{"compound": "low-cristobalite SiO2(101) (single-silanol coverage: 4.9 nm⁻²)", "system": "band of the umbrella of CH3 bonded to Al (2 modes per cell) at the reacting site after the step Hf-O-H* + AlMe3 → Hf-O-AlMe2* + CH4 (earlier: HfCl4 binds at O-H and loses Cl as HCl, then H2O replaces the grafted group's Cl with OH, releasing HCl (three times)), cell area 1.6 nm²", "method": "DFT (PBEsol)", "remark": "not checked against measurements; the product may have lower forms", "surface-normal component of the infrared intensity per cell [km/mol]": 32}